Calculated properties

Formula & Symmetry & System & Method & Result \\
\hline
Zn11VO12 & R3 & - & r²SCAN & modulus of elasticity in shear 39 GPa; E 107 GPa \\
RhSiTe & P-3m1 & - & r2SCAN+rVV10 & average volume per atom 21 Å3/atom \\
Hf13Mo3N16 & Cmmm & neutral N vacancy, N-rich & r²SCAN & formation energy 1.3 eV \\
GaOsO4 & C2/m & - & r²SCAN & magnetic moment 0.0 μ_B/atom \\
LiFeSb2O7 & Pnna & - & r2SCAN+U & mass per unit volume 5.82 g/cm^3; energy relative to the most stable decomposition products 14 meV per atom \\
Li2CaLa2Ta2SiO12 & I41/acd & - & r²SCAN & heat of formation -3.2 eV atom⁻¹ \\
ReGaAl & I4mm & - & r²SCAN & heat of formation -0.1 eV atom⁻¹ \\
TaMo7Ge4Si12 & I4/mmm & (103) slab & r²SCAN & specific surface energy 2.2 J/m2 \\
Pt2Au3GeTe12 & P2/m & - & r2SCAN+rVV10 & heat of formation -0.2 eV atom⁻¹ \\
Ta4VW2SnS2 & P4/mmm & - & r²SCAN & modulus of elasticity in shear 35 GPa; E 95 GPa \\
Ca2VSbO6 & Cmc21 & - & r²SCAN & magnetic moment 0.0 μ_B/atom \\
sillenite Bi12AlO20 & - & - & r2SCAN+rVV10 & heat of formation -1.5 eV atom⁻¹ \\
Li8NbO6 & P-1 & - & r²SCAN & heat of formation -2.2 eV atom⁻¹ \\
Li7Ag2As3 & Cc & - & r2SCAN+rVV10 & mass per unit volume 4.55 g/cm^3; energy relative to the most stable decomposition products 36 meV per atom; cohesion energy 2.84 eV atom⁻¹ \\
TiRh3Al2 & P-3m1 & - & r²SCAN & spin polarization of the current (negative for minority spin) 0.00 %; minimum directional plasma frequency 3.41 eV; ħω_p (largest principal component) 3.48 eV; ρλ product 14.2 10⁻¹⁶ Ω m²; product of bulk resistivity and mean free path along the most favourable axis 13.9 10⁻¹⁶ Ω m²; worst-axis ρλ product 14.7 10⁻¹⁶ Ω m² \\
BaPd2Sn & P63/mmc & - & r²SCAN & mass per unit volume 7.48 g/cm^3; cohesion energy 4.11 eV atom⁻¹; DOS at the Fermi level 0.577 per eV per atom \\